First-principles data

Off-center Cl on the Al site in tetragonal Al₃Ta (tantalum trialuminide) in I4/mmm, No. 139 (the 4d Al site, D022 structure) was studied in RPBE + defect scattering theory (remark: not checked against measurements; only the initial slope, as a whole at.% may add far less; spin-orbit coupling would change it), where its average residual resistivity per at.% over crystal directions, dilute limit equals 164 μΩ cm per at.%.

The band of the Hf-O stretch of OH bonded to Hf (3 modes per cell) on hydroxylated (1̄11) face of monoclinic-phase HfO₂ with singly coordinated OH at 2.3 nm⁻², bridging OH at 2.3 nm⁻² and molecular H₂O at 2.3 nm⁻² (1.3 nm² cell) was studied in rev-vdW-DF2 (remark: not checked against measurements; less sure, as it couples to atoms that were held), where its IR intensity per cell with the field normal to the surface equals 42 km/mol.

Within r2SCAN, the (-312) twin boundary in β-Ga2O3 (remark: not checked against measurements; a lower structure may exist) is found to have a reversible work of separation into plain, relaxed crystal faces of 1.87 J/m².

tetragonal Mg₂Rh in I4/mmm, No. 139 (r2SCAN structure) was studied in HSE06, where its resistivity–mean free path product for transport along a, constant-λ approximation equals 15.0 ×10⁻¹⁶ Ω m², its product of bulk resistivity and electron mean free path for current along c, with constant mean free path equals 10.5 ×10⁻¹⁶ Ω m² and its constant-mean-free-path ρλ (harmonic mean over the three principal axes) equals 13.1 ×10⁻¹⁶ Ω m².